Computed values

Ag in place of Li at the 180° domain wall on (11-20) in R3c LiNbO3, the Y wall, charge 0, defect at (0.25, 0.25, 0.25) of the non-polar parent's rhombohedral cell, one defect per 82 Å² of wall by r2SCAN+rVV10 -> shortest bond of Ag (at its best place at the wall) 2.16 Å, Bader charge of Ag (at its best place at the wall) 0.68 e, shortest bond of Ag (in its preferred domain) 2.18 Å, Bader charge of Ag (in its preferred domain) 0.68 e